near-interfacial V_Si center in a HfSiO4-on-Si(001) stack, 4-fold Si-coordinated site in Si, 8.6 Å away from interface 1, where the upper Si(001) face meets HfSiO4 by TASK (remark: one site in one model; the defect moves or rebonds away from this site; not converged with the cell's size; the same calculation in HSE06 missed its lab check) => thermodynamic transition level ε(0/-1) relative to the Si valence band maximum 0.49 eV, thermodynamic transition level ε(-1/-2) relative to the Si valence band maximum 0.86 eV
a Si dangling bond (backed by three Si) with added S near the interface of HfO2 on Si(001), 0.6 Å into the Si from interface 1, the upper (001) face of Si against HfO2 by TASK (remark: one site in one model; one charge is only metastable; a lower structure may be missing; the passivant also bonds to other atoms; the defect moves or rebonds away from this site; a nearby site is lower; a lower state of another sort isn't counted; its depth differs with its charge; the same calculation in HSE06 missed its lab check) => thermodynamic transition level ε(0/-1) relative to the Si valence band maximum 1.04 eV
near-interface B–H complex (B on the Si site) in Si3N4/Si(001), 0.7 Å on the silicon side of interface no. 1 by r²SCAN (remark: one site in one model; one charge is only metastable; includes a wider rearrangement of the stack; the same calculation in HSE06 missed its lab check) => thermodynamic transition level ε(+1/0) relative to the Si valence band maximum -0.64 eV, thermodynamic transition level ε(0/-1) relative to the Si valence band maximum 1.26 eV, thermodynamic transition level ε(0/-2) relative to the Si valence band maximum 1.10 eV, thermodynamic transition level ε(-1/-2) relative to the Si valence band maximum 0.93 eV
vacancy on an O site near the interface of nitrided SiO2 with Si(001), distance to interface 1 = 4.0 Å, in a-SiO2, Si coordination number 2 by r²SCAN (remark: one site in one model; one charge is only metastable; the same calculation in HSE06 missed its lab check) => thermodynamic transition level ε(+2/+1) relative to the Si valence band maximum -0.25 eV, thermodynamic transition level ε(+2/0) relative to the Si valence band maximum -1.09 eV, thermodynamic transition level ε(+1/0) relative to the Si valence band maximum -1.93 eV